DFT results

Pb7S2Se2Te3 [P-1], neutral Pb vacancy (next to 2 Se and 4 Te), 28-atom cell, from the pure elements by HSE06 (remark: doubtful: it includes the strain energy of another functional's geometry) => formation energy 2.46 eV
Ti₂Pt₂Pd [P4/mbm], neutral H at an interstitial site (Hᵢ), 30-atom cell, from the pure elements by r²SCAN+SOC (remark: doubtful: it includes the strain energy of another functional's geometry) => formation energy 0.08 eV
HfFe₄Pt [F4̄3m], neutral Pt monovacancy (V_Pt), 24-atom cell, from the pure elements by rSCAN (remark: doubtful: it includes the strain energy of another functional's geometry) => formation energy 4.14 eV
CdZn₄SeTe₄ [Cm], neutral Te monovacancy (V_Te) (site 3 of 4), 30-atom cell, from the pure elements by PBEsol => formation energy 3.15 eV
Sr₃Pt₈Zn [Cm], neutral Pt monovacancy (V_Pt) (site 1 of 4), 36-atom cell, from the pure elements by PET-OMat-S (machine-learned potential) => formation energy 1.33 eV
ordered Sr₀.₂₅Ca₀.₇₅Pd [P4/mmm], neutral Sr monovacancy (V_Sr), 32-atom cell, from the pure elements by optPBE-vdW (remark: doubtful: it includes the strain energy of another functional's geometry) => formation energy 2.44 eV
LiNi₂IO₆ [R3], neutral Li monovacancy (V_Li), 40-atom cell, from the pure elements by HSE06 (remark: doubtful: it includes the strain energy of another functional's geometry) => formation energy 5.48 eV
TiV₂ [Fd3̄m], neutral Ti monovacancy (v_Ti), 24-atom cell, Ti-rich by OFR2 => formation energy 3.11 eV
WTiMo₂Se₈ [Pmm2], neutral Mo monovacancy (V_Mo) (site 2 of 2), 24-atom cell, from the pure elements by r²SCAN+rVV10 => formation energy 5.06 eV
Ba₄N₂HBr [R3̄m], neutral H monovacancy (V_H), 32-atom cell, from the pure elements by r2SCAN => formation energy 1.04 eV
FeCo₂PtNi₄ [P4mm], neutral antisite Ni on the Co sublattice (Ni_Co), 32-atom cell, from the pure elements by PET-OMat-S (machine-learned potential) => formation energy -0.04 eV
Cr₂GaSe₄ [Fd3̄m], neutral Se self-interstitial (Seᵢ), 28-atom cell, from the pure elements by MACE-MPA-0 (machine-learned potential) => formation energy 1.72 eV
Y₂Au₄ZnGa₃ [P4̄m2], neutral Ga monovacancy (V_Ga) (5-fold site), 30-atom cell, from the pure elements by PET-OMAD-S (machine-learned potential) => formation energy 1.46 eV
Cd7ZnSe8 [Cm], neutral Se vacancy (site 2 of 8), 32-atom cell, from the pure elements by r2SCAN => formation energy 3.02 eV
TiTa₂VSi₈ [C2], neutral Ta monovacancy (v_Ta), 36-atom cell, from the pure elements by MS0 (remark: doubtful: it includes the strain energy of another functional's geometry) => formation energy 0.66 eV
In₂Al₂NAs₃ [Amm2], neutral Al monovacancy (V_Al), 32-atom cell, from the pure elements by r²SCAN+D3(BJ) => formation energy 3.63 eV
Zr₂NbCN₂ [I4/mmm], neutral Nb monovacancy (V_Nb), 30-atom cell, from the pure elements by r²SCAN-L (remark: doubtful: it includes the strain energy of another functional's geometry) => formation energy 2.83 eV
Mo₈Ga₄₀Ge [R3̄], neutral Ga monovacancy (V_Ga) (site 7 of 8), 49-atom cell, from the pure elements by LDA (remark: doubtful: it includes the strain energy of another functional's geometry) => formation energy 1.52 eV
Sb₂S₃ (antimony(III) sulfide), neutral Sb monovacancy (V_Sb) (site 2 of 2) in a sheet, 30-atom cell, S-rich by SOGGA (remark: doubtful: it includes the strain energy of another functional's geometry) => formation energy 1.71 eV
In₆AlP₅Sb₂ [R3m], neutral Sb monovacancy (V_Sb) (next to 1 Al and 3 In), 42-atom cell, from the pure elements by LDA (remark: doubtful: it includes the strain energy of another functional's geometry) => formation energy 1.83 eV
ordered AlAs₀.₂Sb₀.₈ [I4̄], neutral H at an interstitial site (Hᵢ), 40-atom cell, from the pure elements by r²SCAN+D4 (remark: doubtful: it includes the strain energy of another functional's geometry) => formation energy 1.72 eV
CaCu2P2 [P4/nmm], neutral Ca-on-Cu antisite (5-fold site), 30-atom cell, from the pure elements by PET-OMat-S (machine-learned potential) (remark: doubtful: the cell, or its vacuum, may be too small for this result) => formation energy 1.05 eV
Au₃In₄ [C2/m], neutral Au monovacancy (V_Au) (next to 1 Au and 7 In), 28-atom cell, Au-rich by PBEsol => formation energy 1.16 eV
MgIrZn₂O₆ [R3], neutral Ir monovacancy (V_Ir), 40-atom cell, from the pure elements by MS-PBEl (remark: doubtful: it includes the strain energy of another functional's geometry) => formation energy 7.08 eV
AgSO4 [P-1], neutral O vacancy (site 2 of 4), 36-atom cell, from the pure elements by SevenNet-0 (machine-learned potential) => formation energy 1.56 eV
NaLi2LaBi2 [C2/m], neutral Na vacancy, 24-atom cell, from the pure elements by HSE06 (remark: doubtful: it includes the strain energy of another functional's geometry) => formation energy 1.18 eV
Pt₉In₂Bi [P4/mmm], neutral Pt monovacancy (V_Pt) (site 2 of 4), 24-atom cell, from the pure elements by HSE06 (remark: doubtful: it includes the strain energy of another functional's geometry) => formation energy 1.09 eV
Hf₃Co₂Ni₂Si₅ [Pmm2], neutral antisite Si on the Co sublattice (Si_Co) (next to 2 Hf and 6 Si), 24-atom cell, from the pure elements by r²SCAN+rVV10 (remark: doubtful: it includes the strain energy of another functional's geometry) => formation energy 0.43 eV
Hf₂TaAlC₃ [R3m], neutral antisite C on the Al sublattice (C_Al), 28-atom cell, from the pure elements by r2SCAN => formation energy 3.69 eV
Ti3TaNb2Ru6 [P-3m1], neutral Ru vacancy (next to 4 Nb and 4 Ti), 36-atom cell, from the pure elements by PET-OMat-S (machine-learned potential) => formation energy 1.21 eV
RbNiInCl6 [P312], neutral Rb interstitial, 27-atom cell, from the pure elements by PBEsol => formation energy -1.71 eV
LaPdAuSn2 [P4/nmm], neutral Au vacancy, 30-atom cell, from the pure elements by r²SCAN+SOC (remark: doubtful: it includes the strain energy of another functional's geometry) => formation energy 0.94 eV